Calculated properties

formula & system & method & remark & result \\
\hline
SiH₂Cl₂ adsorbate on delta-Ni₂Si(100) indexed with b < a < c, Ni termination, precovered with Cl at 5.7 nm⁻² & periodic surface cell of 1.05 square nanometres & rev-vdW-DF2 & the layer rearranges into a higher form than its reference, and a lower one may exist & net Bader charge on the adsorbate 0.02 e; work function change on adsorption -0.16 eV; highest harmonic wavenumber of the adsorbate 1709 cm-1 \\
MoCl adsorbed on Si-terminated Mo3Si(110) precovered with 5.9 O per nm² & 1.35 nm² cell & rev-vdW-DF2 & - & net Bader charge on the adsorbate 0.37 e; work function change on adsorption 0.10 eV; highest harmonic wavenumber of the adsorbate 384 cm-1 \\
CH₃CHOH adsorbate on Ru(0001) predosed with 1.3 hfac per square nanometre & 1.59 nm² cell, hfac: hexafluoroacetylacetonate & rev-vdW-DF2 & - & net Bader charge on the adsorbate -0.12 e; work function change on adsorption -0.29 eV; highest harmonic wavenumber of the adsorbate 3253 cm-1 \\
Rh(cod)Cp adsorbed on Rh(211) precovered with 11.2 H per nm² & 1.78 nm² cell, cod: 1,5-cyclooctadiene & rev-vdW-DF2 & - & net Bader charge on the adsorbate 0.29 e; work function change on adsorption -1.33 eV; highest harmonic wavenumber of the adsorbate 3115 cm-1 \\
Mo((CH3)3CN)2(N(CH3)2)2 adsorbed on Mo(321) precovered with 3.0 N(CH3)2 per nm² & periodic surface cell of 1.67 square nanometres & rev-vdW-DF2 & the program warned about an electronic state; an adsorbed state may be short-lived & net Bader charge on the adsorbate 0.00 e; work function change on adsorption -0.09 eV; highest harmonic wavenumber of the adsorbate 3033 cm-1 \\
CH₂OH adsorbed on the Ir(100) surface & - & rev-vdW-DF2 & some starts fell apart, so it may be short-lived & net Bader charge on the adsorbate -0.05 e; work function change on adsorption (one adsorbate per 1.19 nm²) -0.48 eV; highest harmonic wavenumber of the adsorbate 3455 cm-1 \\
CH3O adsorbed on Al-terminated NiAl(100) & - & rev-vdW-DF2 & - & net Bader charge on the adsorbate -0.96 e; work function change on adsorption (one adsorbate per 1.0 nm²) -0.44 eV; highest harmonic wavenumber of the adsorbate 3015 cm-1 \\
SiHCl3 adsorbed on Si-terminated CoSi2(111) precovered with 16.1 Si per nm² & 1.12 nm² cell & rev-vdW-DF2 & - & net Bader charge on the adsorbate -0.04 e; work function change on adsorption -0.35 eV; highest harmonic wavenumber of the adsorbate 2233 cm-1 \\